Computed values

Formula, Space group, Method, Magnetic-ion PDOS normalized to the total DOS at the poorer DMFT gap edge (0 when the gap is absent or determined by a wide band) [%]
Mo3B2, P4/mbm, r2SCAN+DMFT at 600 K with a fixed double counting, 0.00